Simulation summary

orthorhombic Ca$_{3}$GeS (Imma)
functional: r2SCAN meta-GGA
lattice parameter a: 7.288 angstrom
b: 10.74 angstrom
c: 7.263 angstrom
ρ$_{calc}$: 2.628 g/cm3
mean nearest-neighbour (NN) spacing: 2.774 angstrom
minimum Ca–neighbor distance d$_{min}$: 2.703 angstrom

wurtzite AlAs (P63mc), +0.75% uniaxial strain along [1-100]
functional: DFT-LDA
lattice parameter a: 4.002 angstrom
c: 6.539 angstrom
ρ$_{calc}$: 3.751 g/cm3
mean nearest-neighbour (NN) spacing: 2.444 angstrom
shortest Al nearest-neighbour distance: 2.444 angstrom
longest Al–neighbour distance in the first coordination sphere: 2.452 angstrom
measured: unstrained AlAs (cubic, F-43m): density 3.76 g/cm³ (300 K)

tetragonal AgNi (P4/mmm), +1.2% strain applied along the [001] axis
functional: DFT (PBEsol)
lattice parameter a: 2.682 angstrom
c: 3.746 angstrom
ρ$_{calc}$: 10.26 g/cm3
mean nearest-neighbour (NN) spacing: 2.665 angstrom
shortest Ni nearest-neighbour distance: 2.665 angstrom
longest Ni–neighbour distance in the first coordination sphere: 2.682 angstrom

rhombohedral EuPbSeTe (R3m), -0.75% biaxial strain parallel to (0001)
functional: DFT (PBEsol)
lattice parameter a: 4.384 angstrom
c: 21.96 angstrom
ρ$_{calc}$: 7.709 g/cm3
mean nearest-neighbour (NN) spacing: 3.069 angstrom
shortest Te nearest-neighbour distance: 3.188 angstrom
longest Te–neighbour distance in the first coordination sphere: 3.213 angstrom

rhombohedral RuFe$_{3}$Si$_{4}$ (R3), +1% biaxial strain parallel to (0001)
functional: DFT (PBEsol)
lattice parameter a: 6.401 angstrom
c: 7.739 angstrom
ρ$_{calc}$: 6.912 g/cm3
mean nearest-neighbour (NN) spacing: 2.288 angstrom
shortest Si nearest-neighbour distance: 2.278 angstrom
longest Si–neighbour distance in the first coordination sphere: 2.879 angstrom

Sc3InN4 (C2/m), C2/m order with 42% unlike pairs
functional: DFT (PBE)
lattice parameter a: 10.68 angstrom
b: 3.239 angstrom
c: 5.592 angstrom
ρ$_{calc}$: 5.326 g/cm3
mean nearest-neighbour (NN) spacing: 2.244 angstrom

trigonal MoVSeTe$_{3}$ (P3m1)
functional: rev-vdW-DF2
lattice parameter a: 3.490 angstrom
c: 13.61 angstrom
ρ$_{calc}$: 7.039 g/cm3
mean nearest-neighbour (NN) spacing: 2.654 angstrom

hexagonal Mn$_{3}$Pt (P6$_{3}$/mmc), +4.5% strain applied along the [1$\bar{1}$00] axis
functional: DFT-LDA
lattice parameter a: 5.273 angstrom
c: 3.927 angstrom
ρ$_{calc}$: 13.02 g/cm3
mean nearest-neighbour (NN) spacing: 2.381 angstrom
shortest Mn nearest-neighbour distance: 2.325 angstrom
longest Mn–neighbour distance in the first coordination sphere: 2.937 angstrom

monoclinic ordered W$_{0.75}$Mo$_{0.25}$SeTe (Pm)
functional: r2SCAN+rVV10
lattice parameter a: 6.096 angstrom
b: 3.382 angstrom
c: 14.34 angstrom
ρ$_{calc}$: 8.339 g/cm3
mean nearest-neighbour (NN) spacing: 2.611 angstrom
cell angle beta (conventional cell): 96.86 °

tetragonal ordered Sn$_{0.5}$Ge$_{0.5}$O (P4/nmm), +1.6% biaxial strain parallel to (001)
functional: rev-vdW-DF2
lattice parameter a: 3.789 angstrom
c: 9.138 angstrom
ρ$_{calc}$: 5.654 g/cm3
mean nearest-neighbour (NN) spacing: 2.180 angstrom
shortest O nearest-neighbour distance: 2.127 angstrom
longest O–neighbour distance in the first coordination sphere: 2.234 angstrom

hexagonal InAl$_{3}$C$_{3}$ (P$\bar{6}$m2), -1% strain applied along the [0001] axis
functional: DFT-LDA
lattice parameter a: 3.382 angstrom
c: 9.259 angstrom
ρ$_{calc}$: 4.197 g/cm3
mean nearest-neighbour (NN) spacing: 2.001 angstrom
shortest C nearest-neighbour distance: 1.953 angstrom
longest C–neighbour distance in the first coordination sphere: 2.092 angstrom

monoclinic FeCo$_{2}$Ni (P2/m)
functional: DFT (PBEsol)
lattice parameter a: 4.258 angstrom
b: 2.466 angstrom
c: 4.271 angstrom
ρ$_{calc}$: 9.117 g/cm3
mean nearest-neighbour (NN) spacing: 2.460 angstrom
cell angle beta (conventional cell): 109.3 °